| Formula | Case | Theory | Remark | E_rel of the parent crystal (reference: bulk monoclinic P21/c) [meV per cation] |
|---|---|---|---|---|
| free-standing (100) slab of tetragonal (P42/nmc) Hf0.5Zr0.5O2 with 8 cation layers | indexed on a 3.6 × 3.6 × 5.2 Å cell, Hf and Zr in alternate planes, with 3 HF taken up on each face per 37 Å² cell | r2SCAN on r2SCAN+rVV10 geometries | not checked against measurements | 113.7 |